Calculated properties

| Compound | Symmetry | System | Functional | Remark | Theoretical band gap [eV] |
|---|---|---|---|---|---|
| VMnAl2 | F-43m | (110) surface, 8.3 Å thin film | DFT-HSE06 | doubtful | 0.00 |
| Ba3Ca3AsP5 | R3 | - | DFT-HSE06 | - | 0.87 |
| TiSi3O8 | P3m1 | - | evGW0@r²SCAN | - | 8.36 |
| In4GaP4As | Imm2 | (010) surface, 6.2 Å thin film | DFT-r2SCAN | - | 0.49 |
| BaSrAl2 | Cmcm | - | rev-vdW-DF2 | - | 0.00 |
| Hf3S2SeTe3 | Cm | 2D sheet, 1 layer thick | HSE06+D3(BJ) | - | 0.36 |
| TaPd3 | P21/m | (001) surface, 9.0 Å film | HISS | - | 0.00 |
| SnSi4C2Ge3 | Imm2 | (100) surface, 3.5 Å thin film | DFT-HSE06 | - | 1.56 |